Calculated properties

* unsupported (100) nanosheet comprising 8 cationic layers of t-ZrO2 (P42/nmc), indexing cell 3.6 Å × 3.6 Å × 5.2 Å, H2O uptake of 1 per 37 Å² per side: r²SCAN+rVV10 (remark: not checked against measurements; it may have no barrier to the lower form; only metastable) mean cation Bader charge in cation layer 1 (counted from the surface, mean of both faces) 2.64 e, mean cation Bader charge in cation layer 2 (counted from the surface, mean of both faces) 2.69 e, mean cation Bader charge in cation layer 3 (counted from the surface, mean of both faces) 2.68 e, mean cation Bader charge in cation layer 4 (counted from the surface, mean of both faces) 2.69 e